First-principles data

Al₃N₄Y (Cm, no. 8), argon interstitial defect, an ordered alloy; DFT-r2SCAN (remark: this charge state isn't settled); distance from the Ar atom to its nearest neighbour, N (charge 0): 2.50 Å